| formula | system | theory | remark | ΔE_TS relative to the clean surface (gas-phase reference for both) [eV] |
|---|---|---|---|---|
| reaction Rh(acac)(cod)* → Rh(cod)* + acac* on Rh(111) precovered with 5.7 CO per nm² | 1.57 nm² cell, acac: acetylacetonate, cod: 1,5-cyclooctadiene | RPBE//rev-vdW-DF2 | DFT didn't follow the whole path; the clean surface's value is doubtful | 0.79 |
| reaction RuCp2* → Ru(cyclo[CCHCHCHCH])(Cp)* + H* on Ru(10-15) precovered with 8.9 NH per nm² | supercell area of 1.69 nm² | rev-vdW-DF2 | this method missed its lab check on clean surfaces' barriers; the clean surface was searched harder than the layer; it binds differently on the clean surface | 3.16 |
| reaction Ir(C2H4)2(acac)* → Ir(C2H4)2* + acac* on Ir(111) precovered with 15.5 Zn per nm² | 1.61 nm² cell, acac: acetylacetonate | rev-vdW-DF2 | this method missed its lab check on clean surfaces' barriers; the barrier may be far too high, as the path may not begin at the reactant's lowest pose; the saddle is mainly another motion than the bond's breaking; it binds differently on the clean surface | 1.86 |
| H elimination from Mo((CH3)3CN)2(N(CH3)2)2* to Mo((CH3)3CN)2(CH3NCH2)(N(CH3)2)* + H* on the Mo(321) slab precovered by 5.4 CH3 species per nm² | supercell area of 1.67 nm² | r²SCAN+rVV10//rev-vdW-DF2 | the same calculation in rev-vdW-DF2 missed its lab check on clean surfaces' barriers; the barrier may be far too high, as the path may not begin at the reactant's lowest pose; the layer rearranges into a higher form than its reference, and a lower one may exist; the search may have missed a lower arrangement of the layer; the clean surface's value is doubtful | 3.69 |